Simulation summary

[transition-state theory on r2SCAN+rVV10] hydroxylated α-cristobalite SiO2(101) with 4.9 single silanols per nm², reaction Mo(CO)6 → Mo(CO)5* + CO (neutral ligand's displacement), 1.63 nm² slab cell (remark: not checked against measurements): log10 of the rate of crossing the barrier in s⁻¹ (from the gas at 1 Torr, per free site, 100 °C) = -10.1, log10 of the rate of crossing the barrier in s⁻¹ (from the gas at 1 Torr, per free site, 200 °C) = -7.7, log10 of the rate of crossing the barrier in s⁻¹ (from the gas at 1 Torr, per free site, 300 °C) = -6.2, log10 of the rate of crossing the barrier in s⁻¹ (from the gas at 1 Torr, per free site, 400 °C) = -5.1, log10 of the rate constant of crossing the barrier in s⁻¹ (from the adsorbed state, 100 °C) = -4.8, log10 of the rate constant of crossing the barrier in s⁻¹ (from the adsorbed state, 200 °C) = -1.1
[transition-state theory on r2SCAN+rVV10] Si(001)-(2×1)-H surface with the in-plane lattice strained +1.5% from its unstrained value, reaction Ge2H6(g) + H* → GeH3* + GeH4(g) (exchange with a surface group; the molecule's Ge atom gives one of its own H atoms to the leaving group, and takes the surface's) at a surface Si atom, 2.44 nm² slab cell (remark: not checked against measurements): log10 of the rate of crossing the barrier in s⁻¹ (from the gas at 1 Torr, per free site, 400 °C) = -6.6, log10 of the rate of crossing the barrier in s⁻¹ (from the gas at 1 Torr, per free site, 600 °C) = -4.2, log10 of the rate of crossing the barrier in s⁻¹ (from the gas at 1 Torr, per free site, 800 °C) = -2.7, log10 of the rate of crossing the barrier in s⁻¹ (from the gas at 1 Torr, per free site, 1000 °C) = -1.7, log10 of the rate constant of crossing the barrier in s⁻¹ (from the adsorbed state, 400 °C) = 2.0, log10 of the rate constant of crossing the barrier in s⁻¹ (from the adsorbed state, 600 °C) = 4.7
[transition-state theory on ωB97M-V//r2SCAN+rVV10] dimerized Si0.5Ge0.5(100)-2×1 with one H adsorbed at each end of every dimer, reaction Si-H* + GaMe3 → Si-GaMe2* + CH4 (ligand exchange on a hydrogen-ended surface), 1.22 nm² slab cell (remark: not checked against measurements; one random arrangement of the alloy): log10 of the rate of crossing the barrier in s⁻¹ (from the gas at 1 Torr, per free site, 100 °C) = -12.4, log10 of the rate of crossing the barrier in s⁻¹ (from the gas at 1 Torr, per free site, 200 °C) = -9.8, log10 of the rate of crossing the barrier in s⁻¹ (from the gas at 1 Torr, per free site, 300 °C) = -8.0, log10 of the rate of crossing the barrier in s⁻¹ (from the gas at 1 Torr, per free site, 400 °C) = -6.8, log10 of the rate constant of crossing the barrier in s⁻¹ (from the adsorbed state, 100 °C) = -6.4, log10 of the rate constant of crossing the barrier in s⁻¹ (from the adsorbed state, 200 °C) = -2.5
[transition-state theory on rev-vdW-DF2//r2SCAN+rVV10] β-Si3N4(0001) with 6.0 F and 6.0 NH per nm², etch step (*N)2(*NH)SiF + CH3F(g) → (*N)2SiF2 + *NH(CH3) (CH3F breaking the Si-N back bond (to *NH)), 1.50 nm² cell (remark: r2SCAN+rVV10 missed its lab check on barriers; a lower path may exist): log10 of the rate of crossing the barrier in s⁻¹ (from the gas at 1 Torr, per free site, 25 °C) = -53.2, log10 of the rate of crossing the barrier in s⁻¹ (from the gas at 1 Torr, per free site, 250 °C) = -29.8, log10 of the rate of crossing the barrier in s⁻¹ (from the gas at 1 Torr, per free site, 600 °C) = -17.1, log10 of the rate constant of crossing the barrier in s⁻¹ (from the adsorbed state, 25 °C) = -48.2, log10 of the rate constant of crossing the barrier in s⁻¹ (from the adsorbed state, 250 °C) = -22.9, log10 of the rate constant of crossing the barrier in s⁻¹ (from the adsorbed state, 600 °C) = -9.4
[transition-state theory on rev-vdW-DF2//r2SCAN+rVV10] otherwise H-covered Ge(110), reaction Si3H8(g) → Si2H5* + SiH3* (dissociative adsorption) at two bonded surface atoms (bare Ge and bare Ge), 1.36 nm² cell (remark: r2SCAN+rVV10 missed its lab check on barriers): log10 of the rate of crossing the barrier in s⁻¹ (from the gas at 1 Torr, per free site, 300 °C) = -4.1, log10 of the rate of crossing the barrier in s⁻¹ (from the gas at 1 Torr, per free site, 400 °C) = -3.5, log10 of the rate of crossing the barrier in s⁻¹ (from the gas at 1 Torr, per free site, 500 °C) = -3.0, log10 of the rate constant of crossing the barrier in s⁻¹ (from the adsorbed state, 300 °C) = 4.1, log10 of the rate constant of crossing the barrier in s⁻¹ (from the adsorbed state, 400 °C) = 5.2, log10 of the rate constant of crossing the barrier in s⁻¹ (from the adsorbed state, 500 °C) = 6.1
[transition-state theory on rev-vdW-DF2//r2SCAN+rVV10] otherwise H-covered 4H-SiC(0001), reaction SiH2Cl2(g) → SiH2Cl* + Cl* (dissociative adsorption) at two neighbouring top atoms (bare Si and bare Si), 0.98 nm² cell (remark: r2SCAN+rVV10 missed its lab check on barriers; a spin crossing wasn't calculated; its electronic state is in doubt): log10 of the rate of crossing the barrier in s⁻¹ (from the gas at 1 Torr, per free site, 1100 °C) = 3.3, log10 of the rate of crossing the barrier in s⁻¹ (from the gas at 1 Torr, per free site, 1350 °C) = 3.2, log10 of the rate of crossing the barrier in s⁻¹ (from the gas at 1 Torr, per free site, 1600 °C) = 3.2